1. tetragonal ScMgZr2 in P4/mmm: DFT-r2SCAN mean atoms-in-molecules (AIM) basin volume for Sc 14.2 Å3, mean atoms-in-molecules (AIM) basin volume for Mg 9.5 Å3, mean atoms-in-molecules (AIM) basin volume for Zr 34.1 Å3